Calculated properties

Task: estimate the HSE06 hybrid DFT result for an As dangling bond backed by one each of As, Ga and In, with a SH group added, near the interface of Al2O3 on As-terminated In0.5Ga0.5As(001) (top interface Al2O3/In0.5Ga0.5As(001) with As termination, no. 1, 0.9 Å on the In0.5Ga0.5As side) (remark: one site in one model; one charge is only metastable; a lower structure may be missing; the passivant doesn't stay bonded at the defect; the defect moves or rebonds away from this site; this method missed its lab check).
Answer: thermodynamic charge transition level ε(-1/-2) referenced to the In0.5Ga0.5As valence band maximum 0.55 eV

Task: estimate the PBE0-D3(BJ) on r2SCAN+rVV10 geometries result for the reaction Ta-N + CH3OH → Ta-OCH3 + H-N of one molecule with one Ta-N bond in amorphous Ta3N5 (at one 2.2 Å bond picked as typical, with the attacked Ta bonded to 6 N, and the leaving N to 4 Ta at angles of 97°, 112° and 122° to the bond) (remark: the same calculation in r2SCAN+rVV10 missed its lab check on reaction energies; a learned potential made the glass; other bonds change too; the search is unsure in glasses with a metal; the molecule splits at another bond first).
Answer: ΔEr with respect to the isolated gas molecule and the empty glass host (exothermic if < 0) 3.42 eV

Task: estimate the HISS result for P on O's site in wurtzite ZnO [P63mc] (net spin 0 μB at charge +7 and 1 μB at charge +6) (remark: it has rearranged away from the named sites; the same atoms are lower as another defect; an unsure charge correction; one vibration describes it poorly; from an extrapolated curve; such values missed their lab check).
Answer: SHR in charge state +6, from the geometry of charge state +7 49

Q: What does HSE06 hybrid DFT give for an extra O atom at the dangling bond of a C atom bound to three Si atoms near the interface of SiO2 on the (0001) and (000-1) faces of 4H-SiC (in the 4H-SiC, 1.0 Å away from interface 2 with SiO2, C face (000-1)) (remark: one site in one model; the passivant also bonds to other atoms)?
A: The total spin magnetisation in charge state -1 is 0.00 Bohr magnetons, the shortest bond distance from the O atom, to a neighbouring C, charge state -1 is 1.442 angstrom and the IAO-based partial atomic charge on O at total charge -1 is -0.72 e.